| formula | case | method | nearest Ni neighbour distance from the F solute [Å] | site volume of the F solute from Voronoi tessellation [Å^3] |
|---|---|---|---|---|
| interstitial F at the Σ3 (111)[1-10] symmetric tilt grain boundary in NiAl with the CsCl structure | most stable site, solute coverage of 1 atom per 0.57 nm² | r²SCAN | 2.17 | 13.3 |